Relaxed structures from a DFT study of P on In's site next to S on P's site in InP (F-43m)

They can include metastable forms, forms that only their symmetry keeps from distorting, and reference structures, such as a clean host or a free molecule. Many lattices were held, and may come from another functional. Learned potentials proposed many of the starting structures, and made any amorphous part.

A supercell with the defect (31 In, 32 P and 1 S atoms, charge +1), relaxed in r2SCAN:
64
Lattice="0 0 11.8134 0 11.8135 0 -11.8135 0 0" pbc="T T T"
In -0.035 0.006 0.041
In -5.891 5.865 0.042
In -0.001 5.907 0
In -8.878 8.836 0.034
P -4.404 1.502 1.42
P -10.274 1.449 1.51
P -7.378 4.394 1.513
P -1.472 4.434 1.473
P -10.348 7.367 1.514
P -4.456 7.44 1.514
P -1.507 10.332 1.499
P -7.372 10.351 1.454
In -2.92 0.088 2.92
In -11.753 2.983 2.923
In -5.824 2.966 2.941
In -2.932 5.961 2.927
In -8.838 5.914 2.973
In 0 8.878 2.969
In -5.933 8.955 3.008
In -8.77 11.789 3.013
P -1.415 1.51 4.396
P -4.404 4.487 4.404
P -7.102 1.382 4.525
P -10.274 4.397 4.458
P -7.38 7.428 4.463
P -1.504 7.432 4.456
P -10.307 10.341 4.456
P -4.489 10.609 4.489
P -5.794 0.066 5.84
In -2.921 2.986 5.818
In -11.804 0.016 5.891
In -8.77 2.894 5.931
In -5.896 5.929 5.893
In -0.035 5.865 5.902
In -8.979 8.76 5.944
In -3.005 8.949 5.918
P -4.489 1.417 7.111
P -10.307 1.451 7.38
P -1.508 4.407 7.387
P -7.372 4.453 7.37
P -10.41 7.308 7.43
P -4.46 7.427 7.377
P -1.457 10.348 7.372
S -7.67 10.084 7.637
In -5.933 2.899 8.765
In 0 2.938 8.843
In -2.983 5.918 8.842
In -3.005 11.802 8.771
In -8.878 5.873 8.885
In -5.957 8.772 8.947
In -0.043 8.84 8.88
In -8.979 11.776 8.961
P -7.381 1.445 10.292
P -1.504 1.451 10.288
P -4.456 4.393 10.28
P -4.461 10.343 10.293
P -10.349 4.394 10.353
P -7.413 7.307 10.413
P -1.514 7.367 10.353
P -10.41 10.29 10.413
In -5.897 0.014 11.791
In -8.838 2.935 11.806
In -2.932 2.979 11.759
In -2.984 8.878 11.803

A supercell with the defect (31 In, 32 P and 1 S atoms, charge +1), relaxed in HSE06:
64
Lattice="0 0 11.8134 0 11.8135 0 -11.8135 0 0" pbc="T T T"
In -0.035 0.006 0.041
In -5.893 5.865 0.041
In -0.001 5.907 0.001
In -8.879 8.835 0.035
P -4.403 1.504 1.419
P -10.274 1.449 1.51
P -7.379 4.396 1.511
P -1.471 4.434 1.474
P -10.349 7.368 1.514
P -4.456 7.439 1.514
P -1.508 10.334 1.5
P -7.372 10.351 1.454
In -2.921 0.09 2.92
In -11.752 2.981 2.926
In -5.823 2.969 2.937
In -2.931 5.961 2.928
In -8.839 5.914 2.974
In 0 8.878 2.97
In -5.934 8.954 3.007
In -8.769 11.788 3.013
P -1.415 1.51 4.397
P -4.404 4.487 4.403
P -7.099 1.386 4.521
P -10.274 4.397 4.458
P -7.382 7.428 4.462
P -1.504 7.433 4.456
P -10.306 10.34 4.457
P -4.489 10.611 4.49
P -5.792 0.071 5.835
In -2.922 2.986 5.816
In -11.803 0.016 5.892
In -8.769 2.894 5.933
In -5.896 5.929 5.893
In -0.035 5.866 5.901
In -8.976 8.76 5.947
In -3.005 8.948 5.922
P -4.49 1.416 7.109
P -10.306 1.45 7.38
P -1.508 4.407 7.386
P -7.372 4.453 7.369
P -10.41 7.308 7.43
P -4.462 7.427 7.378
P -1.457 10.348 7.372
S -7.668 10.082 7.638
In -5.934 2.9 8.766
In 0 2.937 8.842
In -2.984 5.917 8.842
In -3.006 11.798 8.772
In -8.879 5.872 8.885
In -5.959 8.771 8.948
In -0.043 8.839 8.882
In -8.976 11.773 8.96
P -7.382 1.445 10.293
P -1.504 1.45 10.287
P -4.456 4.393 10.28
P -4.462 10.341 10.293
P -10.349 4.393 10.352
P -7.414 7.308 10.413
P -1.515 7.366 10.353
P -10.41 10.29 10.412
In -5.895 0.015 11.791
In -8.839 2.934 11.807
In -2.93 2.979 11.759
In -2.983 8.877 11.803

A supercell with the defect (31 In, 32 P and 1 S atoms, charge +1), relaxed in PBEsol:
64
Lattice="0 0 11.8134 0 11.8135 0 -11.8135 0 0" pbc="T T T"
In -0.032 0.004 0.043
In -5.89 5.865 0.041
In -0.002 5.907 0
In -8.88 8.834 0.035
P -4.405 1.501 1.421
P -10.273 1.448 1.511
P -7.377 4.393 1.514
P -1.472 4.433 1.474
P -10.35 7.366 1.514
P -4.457 7.439 1.515
P -1.507 10.332 1.496
P -7.373 10.352 1.451
In -2.919 0.087 2.919
In -11.752 2.983 2.924
In -5.824 2.962 2.944
In -2.933 5.959 2.928
In -8.838 5.913 2.973
In -0.001 8.876 2.97
In -5.934 8.957 3.006
In -8.768 11.787 3.015
P -1.414 1.511 4.396
P -4.406 4.486 4.406
P -7.101 1.374 4.532
P -10.273 4.396 4.459
P -7.383 7.43 4.461
P -1.503 7.429 4.456
P -10.309 10.339 4.455
P -4.485 10.603 4.483
In -2.918 2.988 5.82
In -11.805 0.015 5.891
P -5.793 0.048 5.858
In -8.768 2.891 5.933
In -5.898 5.932 5.891
In -0.032 5.865 5.903
In -8.98 8.76 5.948
In -3.005 8.948 5.916
P -4.485 1.423 7.116
P -10.309 1.452 7.381
P -1.507 4.411 7.389
P -7.373 4.456 7.368
P -10.41 7.31 7.434
P -4.462 7.428 7.378
P -1.458 10.349 7.372
S -7.644 10.122 7.598
In -5.934 2.9 8.763
In -0.001 2.937 8.844
In -2.986 5.917 8.844
In -3.004 11.806 8.773
In -8.88 5.871 8.886
In -5.966 8.778 8.941
In -0.05 8.839 8.882
In -8.98 11.773 8.96
P -7.383 1.445 10.291
P -1.502 1.451 10.292
P -4.457 4.392 10.281
P -4.462 10.342 10.291
P -10.349 4.393 10.354
P -7.415 7.309 10.41
P -1.517 7.366 10.355
P -10.41 10.287 10.41
In -5.896 0.015 11.788
In -8.838 2.934 11.807
In -2.932 2.979 11.762
In -2.987 8.877 11.803

A supercell with the defect (31 In, 32 P and 1 S atoms, charge +1), relaxed in RPBE:
64
Lattice="0 0 11.8134 0 11.8135 0 -11.8135 0 0" pbc="T T T"
In -0.036 0.007 0.044
In -5.89 5.862 0.045
In -0.001 5.907 0
In -8.881 8.834 0.038
P -4.404 1.503 1.416
P -10.27 1.443 1.513
P -7.38 4.389 1.517
P -1.473 4.433 1.473
P -10.35 7.364 1.518
P -4.461 7.442 1.516
P -1.509 10.329 1.499
P -7.372 10.353 1.451
In -2.919 0.091 2.919
In -11.747 2.987 2.919
In -5.823 2.961 2.944
In -2.93 5.964 2.925
In -8.835 5.913 2.978
In 0.001 8.879 2.971
In -5.931 8.961 3.01
In -8.762 11.791 3.021
P -1.411 1.514 4.393
P -4.405 4.49 4.403
P -7.094 1.369 4.537
P -10.27 4.394 4.463
P -7.381 7.432 4.463
P -1.503 7.432 4.458
P -10.306 10.342 4.455
P -4.491 10.611 4.49
In -2.92 2.987 5.816
In -11.803 0.02 5.89
P -5.801 0.043 5.863
In -8.761 2.887 5.928
In -5.895 5.933 5.892
In -0.037 5.862 5.899
In -8.983 8.758 5.947
In -3.007 8.954 5.911
P -4.491 1.415 7.11
P -10.305 1.454 7.379
P -1.51 4.407 7.391
P -7.371 4.457 7.368
P -10.414 7.306 7.435
P -4.459 7.432 7.376
P -1.457 10.352 7.369
S -7.644 10.119 7.601
In -5.931 2.896 8.759
In 0 2.936 8.842
In -2.989 5.918 8.842
In -3.008 11.808 8.768
In -8.881 5.869 8.886
In -5.963 8.775 8.945
In -0.054 8.84 8.88
In -8.983 11.774 8.962
P -7.381 1.444 10.288
P -1.503 1.448 10.288
P -4.461 4.391 10.278
P -4.461 10.343 10.289
P -10.35 4.389 10.357
P -7.416 7.306 10.414
P -1.519 7.364 10.356
P -10.414 10.285 10.413
In -5.896 0.014 11.787
In -8.835 2.928 11.807
In -2.93 2.982 11.755
In -2.989 8.878 11.802
